DFT results

With r2SCAN, we obtain for (111) cleavage through a layer of substitutional Cr on Al sites in Al (Fm-3m) (3.63 Cr atoms/nm² (1 per 4 primitive in-plane cells), charge-neutral supercell, cleavage plane between atomic layers 2.30 Å apart, Cr in the crystal prior to cleavage) a Cr Bader charge of -0.03 e, a minimum Cr-Al distance of 2.783 Å, a magnetic moment on the Cr atom of 2.87 Bohr magnetons and a length increase ΔL perpendicular to the sheet of -0.05 Å.

With r2SCAN+rVV10, we obtain for single Cr atom on unsupported 1H-phase WSe2 monolayer with a W vacancy and three of the Se atoms bonded to it also missing, cut from the upper face (adsorption site on approach from below) a net Bader charge of Cr of 0.86 e, a Hirshfeld magnetic moment of Cr of 3.14 Bohr magnetons, a net spin moment of 2 Bohr magnetons, a minimum Cr–Se distance of 2.42 Å and a minimum Cr–W distance of 2.91 Å.

Calculations on one Cr atom on a free-standing 1H-TaS2 sheet with an isolated Ta vacancy (at its adsorption site) with rev-vdW-DF2 yield a net Bader charge of Cr of 1.15 e, a Hirshfeld magnetic moment of Cr of 1.74 Bohr magnetons, a net spin moment of 0.64 Bohr magnetons and a minimum Cr–S distance of 2.39 Å.

Calculations on one Cr atom on a free-standing trigonal-prismatic (1H) MoS2 monolayer missing two adjacent S atoms from its upper face (relaxed adsorption geometry, approach from above) with r2SCAN+rVV10 yield a net Bader charge of Cr of 0.73 e, a Hirshfeld magnetic moment of Cr of 4.04 Bohr magnetons, a net spin moment of 4 Bohr magnetons, a minimum Cr–S distance of 2.56 Å and a minimum Cr–Mo distance of 2.61 Å.

Calculations on one Cr atom on free-standing pristine monolayer GaSe (where it lands) with r2SCAN+rVV10 yield a net Bader charge of Cr of 0.82 e, a Hirshfeld magnetic moment of Cr of 3.72 Bohr magnetons, a net spin moment of 4 Bohr magnetons, a minimum Cr–Ga distance of 2.41 Å and a minimum Cr–Se distance of 2.41 Å.

Calculations on substitutional Cr on the Ru site at the maximum of the generalized stacking fault energy (GSFE) curve for 1/3[-12-10] slip on the (10-10) plane in Ru (P63/mmc) with r2SCAN yield a chromium Bader net charge at the nearest site to the fault plane of 0.87 e, a nearest-neighbor distance of Cr on the site nearest the fault plane of 2.535 Å, a Bader charge on Cr in the bulk-like region far from the fault of 0.85 e, a d_NN(Cr) far from the fault of 2.631 Å and a relaxation volume Ω_rel in the bulk-like region distant from the fault of -0.9 Å3.

With r2SCAN, we obtain for Cr interstitial at the (111) intrinsic stacking fault in Si (Fd-3m) (in the q = +1 charge state) a QTAIM charge of Cr at the energetically most favorable site in the fault of 0.80 e, a nearest-neighbour distance of Cr at the lowest-energy site in the fault of 2.589 Å, a Bader charge on Cr in the bulk-like region far from the fault of 0.76 e and a d_NN(Cr) far from the fault of 2.471 Å.